[transition-state theory on rev-vdW-DF2//r2SCAN+rVV10] bixbyite-structure In₂O₃(111) surface hydroxylated with 3.4 bridge-bonded OH per nm², reaction O-ZnEt* + H2O → O-Zn(OH)* + C2H6 (co-reactant's ligand exchange; following O-H* + ZnEt2 → O-ZnEt* + C2H6; the grafted Zn is bonded to one O and one OH of the surface), 1.78 nm² cell (remark: r2SCAN+rVV10 missed its lab check on barriers): log10 of the rate constant of crossing the barrier in s⁻¹ (from the adsorbed state, 300 °C) = 2.1, log10 of the rate constant of crossing the barrier in s⁻¹ (from the adsorbed state, 400 °C) = 3.7
[transition-state theory on RPBE//r2SCAN+rVV10] otherwise clean Ge(001)-2×1 under +1.5% in-plane strain, reaction Cl* + H* → HCl(g) (recombinative desorption) at the two atoms of one dimer (Ge-Cl and Ge-H), 2.64 nm² cell (remark: r2SCAN+rVV10 missed its lab check on barriers; the products lie above the transition state): log10 of the rate constant of crossing the barrier in s⁻¹ (300 °C) = 1.3, log10 of the rate constant of crossing the barrier in s⁻¹ (400 °C) = 3.1, log10 of the rate constant of crossing the barrier in s⁻¹ (500 °C) = 4.4
[transition-state theory on HSE06-D3(BJ)//r2SCAN+rVV10 with a ωB97M-V cluster correction] otherwise H-covered Si(001)-2×1, strained by −3.0% in its plane, reaction Cl* + H* → HCl(g) (recombinative desorption) at neighbouring atoms of two dimers in one row (Si-Cl and Si-H), 2.22 nm² cell (remark: r2SCAN+rVV10 missed its lab check on barriers; a state with two lone dangling bonds may have a lower, spin-polarized form; the products lie above the transition state; the saddle may be that of another motion): log10 of the rate constant of crossing the barrier in s⁻¹ (400 °C) = -8.8, log10 of the rate constant of crossing the barrier in s⁻¹ (600 °C) = -3.4, log10 of the rate constant of crossing the barrier in s⁻¹ (800 °C) = 0.0, log10 of the rate constant of crossing the barrier in s⁻¹ (1000 °C) = 2.3
[transition-state theory on ωB97M-V//r2SCAN+rVV10] hydroxylated α-Al₂O₃(0001) with 15.3 bridging OH/nm², reaction O-H* + TaCl5 → O-TaCl4* + HCl (first ligand exchange), 1.37 nm² cell (remark: r2SCAN+rVV10 missed its lab check on barriers; a lower path may exist): log10 of the rate constant of crossing the barrier in s⁻¹ (from an intermediate, 100 °C) = 2.0, log10 of the rate constant of crossing the barrier in s⁻¹ (from an intermediate, 200 °C) = 4.4, log10 of the rate constant of crossing the barrier in s⁻¹ (from an intermediate, 300 °C) = 6.0, log10 of the rate constant of crossing the barrier in s⁻¹ (from an intermediate, 400 °C) = 7.1
[transition-state theory on HSE06-D3(BJ)//r2SCAN+rVV10 with a CCSD(T) cluster correction] (0001) face of alpha-quartz SiO₂ bearing 9.7 fluorine atoms per square nanometer, etch step (*O)2SiF2 + HF(g) + HF(g) → (*O)SiF3 + *OH + HF(g) (HF breaking the Si-O back bond, with a second HF as the proton's relay), 1.44 nm² cell (remark: r2SCAN+rVV10 missed its lab check on barriers): log10 of the rate constant of crossing the barrier in s⁻¹ (from the adsorbed state, 25 °C) = -9.4, log10 of the rate constant of crossing the barrier in s⁻¹ (from the adsorbed state, 250 °C) = -1.1, log10 of the rate constant of crossing the barrier in s⁻¹ (from the adsorbed state, 600 °C) = 3.2
[transition-state theory on HSE06-D3(BJ)//r2SCAN+rVV10] CoCl₂ (101̄4), ligand transfer Cl* + Zn(C2H5)2 → C2H5* + ZnCl(C2H5), which hands C2H5 to a top Co atom (originally bonded to 5 Cl), 1.49 nm² cell (remark: r2SCAN+rVV10 missed its lab check on barriers; a lower path may exist; a spin crossing wasn't calculated; the products lie above the transition state): log10 of the rate constant of crossing the barrier in s⁻¹ (from the adsorbed state, 150 °C) = 3.7, log10 of the rate constant of crossing the barrier in s⁻¹ (from the adsorbed state, 250 °C) = 5.4, log10 of the rate constant of crossing the barrier in s⁻¹ (from the adsorbed state, 350 °C) = 6.7
[transition-state theory on r2SCAN+rVV10] O-covered Ir(111) (1.0 O atoms per nm² on the terrace), etch step *IrO2 + *O → IrO3(g) (the Ir is an adatom, and takes O from the terrace), 1.02 nm² cell (remark: not checked against measurements; a higher saddle may lie on the way; the products lie above the transition state): log10 of the rate constant of crossing the barrier in s⁻¹ (25 °C) = -5.5, log10 of the rate constant of crossing the barrier in s⁻¹ (250 °C) = 2.4, log10 of the rate constant of crossing the barrier in s⁻¹ (600 °C) = 6.6
[transition-state theory on r2SCAN+rVV10] I-covered Ti(0001) (0.8 I atoms per nm² on the terrace), etch step *TiI2 + *I → TiI3(g) (the Ti is an adatom, and takes I from the terrace), 1.19 nm² cell (remark: not checked against measurements; a higher saddle may lie on the way; r2SCAN+rVV10's magnetism here may be an artefact; the products lie above the transition state): log10 of the rate constant of crossing the barrier in s⁻¹ (25 °C) = 11.2, log10 of the rate constant of crossing the barrier in s⁻¹ (250 °C) = 11.7, log10 of the rate constant of crossing the barrier in s⁻¹ (600 °C) = 12.0
[transition-state theory on r2SCAN+rVV10] clean AlAs (110) facet, reaction Sn (adatom) + Al (top layer) → Sn (top layer) + Al (adatom) (an adatom's exchange into the top layer), 1.36 nm² cell (remark: not checked against measurements; a structure isn't fully relaxed): log10 of the rate constant of crossing the barrier in s⁻¹ (400 °C) = 0.7, log10 of the rate constant of crossing the barrier in s⁻¹ (550 °C) = 2.9, log10 of the rate constant of crossing the barrier in s⁻¹ (700 °C) = 4.4
[transition-state theory on r2SCAN+rVV10] NH₂/NH-terminated β-Si₃N₄(0001) (6.0 NH₂ nm⁻², 6.0 NH nm⁻²), reaction N-H* + SiMe2(NMe2)2 → N-SiMe(NMe2)2* + CH4 (first ligand exchange), 1.50 nm² cell (remark: this method missed its lab check on barriers): log10 of the rate constant of crossing the barrier in s⁻¹ (from the adsorbed state, 100 °C) = -22.9, log10 of the rate constant of crossing the barrier in s⁻¹ (from the adsorbed state, 200 °C) = -15.5, log10 of the rate constant of crossing the barrier in s⁻¹ (from the adsorbed state, 300 °C) = -10.8, log10 of the rate constant of crossing the barrier in s⁻¹ (from the adsorbed state, 400 °C) = -7.4
[transition-state theory on r2SCAN+rVV10] Rh(111) clean surface, reaction TiCl4 → TiCl3* + Cl* (dissociative adsorption), 0.99 nm² cell (remark: this method missed its lab check on barriers; r2SCAN+rVV10's magnetism here may be an artefact): log10 of the rate constant of crossing the barrier in s⁻¹ (from the adsorbed state, 100 °C) = 9.9, log10 of the rate constant of crossing the barrier in s⁻¹ (from the adsorbed state, 200 °C) = 10.4, log10 of the rate constant of crossing the barrier in s⁻¹ (from the adsorbed state, 300 °C) = 10.8, log10 of the rate constant of crossing the barrier in s⁻¹ (from the adsorbed state, 400 °C) = 11.1
[transition-state theory on HSE06-D3(BJ)//r2SCAN+rVV10] hydroxylated m-ZrO₂(1̄11) with 4.5 bridging OH groups per nm², reaction O-H* + O-Hf(NEtMe)3* → (O)2Hf(NEtMe)2* + HNEtMe (later ligand exchange; following O-H* + Hf(NEtMe)4 → O-Hf(NEtMe)3* + HNEtMe; the grafted Hf is bonded to two O of the surface), 1.33 nm² cell (remark: r2SCAN+rVV10 missed its lab check on barriers; the products lie above the transition state): log10 of the rate constant of crossing the barrier in s⁻¹ (100 °C) = -1.6, log10 of the rate constant of crossing the barrier in s⁻¹ (200 °C) = 1.5, log10 of the rate constant of crossing the barrier in s⁻¹ (300 °C) = 3.6, log10 of the rate constant of crossing the barrier in s⁻¹ (400 °C) = 5.0